Calculated properties

[Boltzmann equation in r2SCAN, with Hf's mass set to 48.6] Mg₆HfV₂O₁₀ (space group #11), temperature: 300, mass of: Hf, mass: 48.6: average frequency-normalised phonon broadening at 300 K from Boltzmann transport in r2SCAN with a modified mass for one element = 0.86 %, off-diagonal share of the phonon thermal conductivity at 300 K from r2SCAN Boltzmann transport with one atomic species assigned a different mass = 10.12 %, relative weight of four-phonon processes in the scattering of heat-conducting phonons at 300 K after changing the mass of one atomic species (r2SCAN Boltzmann transport) = 9.7 %, mean free path Λ50 at which the normalized cumulative κ_lat reaches 0.5 (r²SCAN BTE, one element's mass modified, T = 300 K) = 16.8 nm
[Boltzmann equation in r2SCAN, with Eu's mass set to 87.6] Sr2EuMgSi2O8 (space group P21/c), temperature: 300, mass of: Eu, mass: 87.6: average frequency-normalised phonon broadening at 300 K from Boltzmann transport in r2SCAN with a modified mass for one element = 3.72 %, off-diagonal share of the phonon thermal conductivity at 300 K from r2SCAN Boltzmann transport with one atomic species assigned a different mass = 41.78 %, relative weight of four-phonon processes in the scattering of heat-conducting phonons at 300 K after changing the mass of one atomic species (r2SCAN Boltzmann transport) = 18.7 %, mean free path Λ50 at which the normalized cumulative κ_lat reaches 0.5 (r²SCAN BTE, one element's mass modified, T = 300 K) = 2.9 nm